DFT results

| compound | space group | case | functional | result |
|---|---|---|---|---|
| PtAu | Pm-3m | - | DFT-PBE | DOS near E_F (about ±0.2 eV) 0.704 states/eV per atom; mean carrier speed at the Fermi energy 4.570 10⁵ m/s |
| MoReS2Te2 | P-6m2 | under an applied pressure of 3 GPa | PBE+D3(BJ) | DOS near E_F (about ±0.2 eV) 0.411 states/eV per atom |